Computed values

| Crystal | Theory | Remark | Shortest bond between an Ru atom of the adsorbate and an Ru atom of the surface [angstrom] | Closest C(ads)–Ru(surf) contact [angstrom] | Closest H(ads)–Ru(surf) contact [angstrom] | Closest O(ads)–Ru(surf) contact [angstrom] | Maximum Ru-C bond length within the adsorbate [angstrom] | r(C–H) within the adsorbate [angstrom] |
|---|---|---|---|---|---|---|---|---|
| Ru(CH3C(CH)C(CH2)CH3)(CO)3 adsorbed on Ru(10-11) | rev-vdW-DF2 | some starts fell apart, so it may be short-lived | 2.71 | 2.04 | 1.98 | 2.26 | 2.28 | 1.16 |